| Crystal | System | Theory | Remark | Result |
|---|---|---|---|---|
| SiF on tetragonal WSi2(112) with Si termination | - | RPBE//rev-vdW-DF2 | the same calculation in rev-vdW-DF2 missed its lab check; the surface itself rearranges | formation energy referenced to gas-phase HF, SiH4 and H2 -0.86 eV |
| iPr-amd adsorbed on Al/Ni-terminated NiAl(110) | iPr-amd: N,N'-diisopropylacetamidinate | optB88-vdW//rev-vdW-DF2 | the same calculation in rev-vdW-DF2 missed its lab check | formation energy referenced to gas-phase CH4, NH3 and H2 5.15 eV |
| N on O's site in amorphous In-Ga-Zn oxide (In:Ga:Zn = 2:2:1) | at an O site originally bonded to Ga at 1.79 Å, In at 2.10 Å, In at 2.12 Å, Fermi level at the conduction band minimum, against ½N2 and ½O2 | HISS | a learned potential made the glass; not checked against measurements, and a related check on crystals missed; a single hole may be bound too weakly; one site in one model | E^f (q = 0) 4.62 eV |
| F_i defect in amorphous In-Zn oxide, cation ratio In:Zn = 1:1 | at a site where it rests at charge -1 as a fluoride ion, with F bonded to Zn at 2.15 Å, In at 2.17 Å, Zn at 2.29 Å, Zn at 2.42 Å, Fermi level at the conduction band minimum, against ½F2 | HSE06 (relaxed in HSE06) | a learned potential made the glass; not checked against measurements; one site in one model | E^f (q = -1) -2.70 eV |
| P2/Ir(211) | - | rev-vdW-DF2 | this method missed its lab check; a pose with a barely broken bond is lower; some starts fell apart, so it may be short-lived | ΔEf [PH3(g)/H2(g) reference] -4.12 eV |
| CH3CHCH3 adsorbed on Mo/Si-terminated tetragonal MoSi2(110) | - | rev-vdW-DF2 | this method missed its lab check | ΔEf [CH4(g)/H2(g) reference] 1.51 eV |
| an O vacancy near the interface of Al2O3 on cation-terminated In0.5Ga0.5As(001) | 0.0 Å into the amorphous Al2O3 from interface 2, the lower cation-terminated (001) face of In0.5Ga0.5As against Al2O3, at a site bonded to 1 Al + 1 Ga + 1 In, Fermi level at the VBM of In0.5Ga0.5As, against O2 molecules | r2SCAN | one site in one model; not converged with the cell's size; not checked against measurements | defect formation energy E_f for q = 0 3.33 eV |
| V_O near the interface of m-ZrO2 (001) over amorphous SiO2 | 1.5 Å into the monoclinic ZrO2 from interface 1, at a site bonded to 3 Zr, Fermi level at the VBM of monoclinic ZrO2, against O2 molecules | HISS | one site in one model; not checked against measurements | defect formation energy E_f for q = +1 2.38 eV; defect formation energy E_f for q = 0 7.01 eV; defect formation energy E_f for q = -1 12.51 eV; defect formation energy E_f for q = -2 18.97 eV |
| CH adsorbed on CN-precovered Ru(0001) with 3.9 CN per nm² | supercell area of 1.02 nm² | r2SCAN+rVV10//rev-vdW-DF2 | the same calculation in rev-vdW-DF2 missed its lab check on clean surfaces | ΔEf [CH4(g)/H2(g) reference] 0.74 eV; ΔΔE_ads vs. clean surface (positive = weaker binding) 0.30 eV |
| SiH3 bound to the Si-terminated (210) face of TiSi (unit cell with b < c < a) | - | RPBE//rev-vdW-DF2 | the same calculation in rev-vdW-DF2 missed its lab check | ΔEf [SiH4(g)/H2(g) reference] -0.37 eV |
| CH3CH(CH3)NCHCNC(CH3)CH3 surface species on a NiSi2(111) slab with silicon termination | - | r2SCAN+rVV10//rev-vdW-DF2 | the same calculation in rev-vdW-DF2 missed its lab check | formation energy referenced to gas-phase CH4, NH3 and H2 7.95 eV |
| adsorbed SiH3SiH2 on Ni–Si-terminated NiSi(010) (lattice constants ordered b < a < c) | - | rev-vdW-DF2 | this method missed its lab check; an adsorbate has partly split | ΔEf [SiH4(g)/H2(g) reference] -1.30 eV |
| CCN on Si-terminated RhSi(011) in the MnP structure, indexed with b < a < c | - | RPBE//rev-vdW-DF2 | the same calculation in rev-vdW-DF2 missed its lab check | formation energy referenced to gas-phase CH4, NH3 and H2 5.53 eV |
| one added water molecule (whole or as two hydroxyls) in amorphous Ga-Zn oxide (Ga:Zn = 1:5) | at a site beside a void where it rests at charge 0 as two hydroxyls, with O bonded to Zn at 2.02 Å, Zn at 2.03 Å, Zn at 2.22 Å, and O bonded to Zn at 1.99 Å, Zn at 2.03 Å, Zn at 2.08 Å, Fermi level at the conduction band minimum, against water vapour | DD-PBE0 | a learned potential made the glass; not checked against measurements, and a related check on crystals missed; without dispersion; one site in one model; includes a lasting rearrangement of the glass | E^f (q = 0) -1.42 eV |
| one H sitting in an O vacancy of amorphous In-Ga oxide having In:Ga = 2:1 | averaged over 3 sites coordinated by 1 In and 2 Ga, EF at the CBM, referenced to ½O2 and ½H2 | HSE06 | a learned potential made the glass; not checked against measurements; some of its traps are shallow in r2SCAN, and may ionise in a larger cell | E^f (q = -1) 5.10 eV |
| substitutional nitrogen impurity (N_O) in amorphous In-Ga-Zn-O of composition In:Ga:Zn = 2:1:2 | where the host O had bonds of 1.97 Å to Zn and 2.04 and 2.09 Å to In, Fermi level at the bottom of the conduction band, with respect to 1/2 N2 and 1/2 O2 | r2SCAN | a learned potential made the glass; not checked against measurements, and a related check on crystals missed; a single hole may be bound too weakly; one site in one model | E^f (q = 0) 4.49 eV |
| ZnCl/Rh(111) | - | rev-vdW-DF2 | this method missed its lab check | energy of formation from Zn(s), HCl(g) and H2(g) -1.68 eV |
| SiH2CH3 surface species on a CoSi2(111) slab with silicon termination | - | rev-vdW-DF2 | this method missed its lab check | formation energy referenced to gas-phase CH4, SiH4 and H2 -0.63 eV |
| Rh(CH3C(CH2)CH3)Cl2(ads) on RhAl(110) (Al/Rh termination) | - | RPBE//rev-vdW-DF2 | the same calculation in rev-vdW-DF2 missed its lab check; some starts fell apart, so it may be short-lived | E_f (vs. Rh(s), CH4(g), HCl(g), H2(g)) 3.00 eV |
| P/γ-TiAl(110) (Al termination) | - | rev-vdW-DF2 | this method missed its lab check | ΔEf [PH3(g)/H2(g) reference] -1.51 eV |
| F_O in low-density a-InGaZnO4 (5.53 g/cm³) | where the host O had bonds of 1.96 Å to Zn and 2.05 and 2.07 Å to In, Fermi level at the bottom of the conduction band, with respect to 1/2 F2 and 1/2 O2 | HSE06 (relaxed in HSE06) | a learned potential made the glass; not checked against measurements; one site in one model; the ion has left its site, so it's more like an interstitial near a neutral vacancy | E^f (q = -1) -0.71 eV |
| (O2)_i in a-InZnO (In:Zn = 1:3) | at a site beside a void where it rests at charge 0 as a triplet O2 molecule, with O bonded to Zn at 2.36 Å, and O bonded to Zn at 2.31 Å, Fermi level at the conduction band minimum, against O2 gas | HISS | a learned potential made the glass; not checked against measurements, and a related check on crystals missed; without dispersion; one site in one model; includes a lasting rearrangement of the glass | E^f (q = 0) 2.28 eV |
| the W adatom on bcc W(321) | ideal cut | r2SCAN | not checked against measurements | formation energy E_f, bulk reference 0.80 eV |
| Cl on O's site in amorphous In-Ga-Zn oxide (In:Ga:Zn = 5:1:6) | at an O site originally bonded to Ga at 1.84 Å, In at 2.06 Å, In at 2.16 Å, Fermi level at the conduction band minimum, against ½Cl2 and ½O2 | DD-PBE0 | a learned potential made the glass; not checked against measurements; one site in one model; the ion has left its site, so it's more like an interstitial near a neutral vacancy | E^f (q = -1) 2.75 eV |